DFT results

wurtzite aluminum nitride (P6_3mc, no. 186), silicon-germanium pair (Si_Al–Ge_Al), charge -1, spin 1/2, about Cs symmetry, nucleus: Al with 4 N at 1.87 to 1.92 Å, 2.86 Å from the atom with the most spin, mean of 2 alike; DD-PBE0 on HSE06 geometries (remark: this charge is never the stable one; the isotropic part lacks core polarization); ²⁷Al isotropic hyperfine coupling constant -6.26 MHz; ²⁷Al anisotropic hyperfine constant b (A∥ = a + 2b) 3.18 MHz
alpha-aluminium oxide (R-3c, no. 167), calcium substitutional on aluminum (Ca_Al), charge +2, spin 3/2, about C3 symmetry, nucleus: Al with 6 O at 1.80 to 2.13 Å, 2.13 Å from the atom with the most spin, mean of 3 alike; r2SCAN on HSE06 geometries (remark: the ground state is unsure; the isotropic part lacks core polarization); ²⁷Al isotropic hyperfine coupling constant -6.51 MHz; ²⁷Al anisotropic hyperfine constant b (A∥ = a + 2b) 0.16 MHz